{"compound": "NbW3Mo", "space_group": "Fmm2", "system": "+1% uniaxial strain along [010]", "method": "DFT (r2SCAN)", "longest distance from Mo to its first shell of neighbours [Å]": 2.776, "mean transverse strain [%]": -0.307}
{"compound": "CuNbMo14", "space_group": "Cmmm", "system": "under 2 GPa", "method": "DFT (r2SCAN)", "longest distance from Mo to its first shell of neighbours [Å]": 3.192, "change in volume [%]": -0.757}
{"compound": "MoPtGa", "space_group": "Cmmm", "method": "DFT (r2SCAN)", "longest distance from Mo to its first shell of neighbours [Å]": 2.933}
{"compound": "Mg3MoN4", "space_group": "Pmn2_1", "method": "hybrid DFT (HSE06)", "longest distance from Mo to its first shell of neighbours [Å]": 1.859}
{"compound": "W2Mo", "space_group": "Cmcm", "system": "(001) plane strained biaxially by +0.8%", "method": "DFT (r2SCAN)", "longest distance from Mo to its first shell of neighbours [Å]": 2.763, "strain normal to the (001) plane [%]": -0.682}
{"compound": "TaMo2W3Al2", "space_group": "C2", "system": "(001) plane strained biaxially by -0.5%", "method": "DFT (r2SCAN)", "longest distance from Mo to its first shell of neighbours [Å]": 3.079, "strain normal to the (001) plane [%]": 0.277}
{"compound": "Mo2IrPt5", "space_group": "Amm2", "system": "(001) plane strained biaxially by +1%", "method": "DFT (r2SCAN)", "longest distance from Mo to its first shell of neighbours [Å]": 2.805, "strain normal to the (001) plane [%]": -0.856}
{"compound": "Mo4WAl", "space_group": "C2/m", "system": "(001) plane strained biaxially by -1%", "method": "DFT (r2SCAN)", "longest distance from Mo to its first shell of neighbours [Å]": 3.231, "strain normal to the (001) plane [%]": 0.839}
{"compound": "MoRu2Al6", "space_group": "Fmmm", "system": "(001) plane strained biaxially by +1%", "method": "DFT (r2SCAN)", "longest distance from Mo to its first shell of neighbours [Å]": 3.192, "strain normal to the (001) plane [%]": -0.814}
{"compound": "MoCoGe", "space_group": "Pnma", "system": "at 2 GPa", "method": "DFT (r2SCAN)", "longest distance from Mo to its first shell of neighbours [Å]": 2.859, "change in volume [%]": -0.846}
{"compound": "β′-molybdenum trioxide", "system": "under 4.5 GPa", "method": "DFT (r2SCAN)", "longest distance from Mo to its first shell of neighbours [Å]": 2.178, "change in volume [%]": -9.593}
{"compound": "orthorhombic perovskite strontium molybdate(IV)", "space_group": "Imma", "method": "DFT (PBEsol)", "longest distance from Mo to its first shell of neighbours [Å]": 1.976}